Computed values

## the product complex of the gas-phase ligand exchange WOF4 + AlCl3 → WOClF3 + AlCl2F, singlet
ωB97X-V results
distance between the W and F atoms whose bond is broken in the reaction: 2.24 Å
MBO(W–F) for the bond broken during the reaction: 0.27
distance between the Al and Cl atoms whose bond is broken in the reaction: 4.79 Å
MBO(Al–Cl) for the bond broken during the reaction: 0.00
W–Cl separation for the bond created by the reaction: 2.23 Å
MBO of the W–Cl bond that forms in the reaction: 1.23